First-principles data

- TlV3O8 (P21/m): HSE06 under pressure (with r2SCAN+rVV10's cells and pressures) HSE06 volume deformation potential of the minimum direct band gap 6.08 eV